Simulation summary

One impact of a neutral 25 eV Ar atom on Si(100)-(2×1) surface with all dimers doubly occupied by Br (one per dimer atom) (incident along the normal, on a line that passes 0.53 Å from Si 2.5 Å below the top and 1.39 Å from Si 3.8 Å below the top, slab at 0 K, at the moment of the greatest force on the projectile) was studied in r2SCAN meta-GGA (remark: not checked against measurements; one trajectory, not a mean), where its potential energy relative to the slab at rest and the projectile at infinity equals 13.03 eV.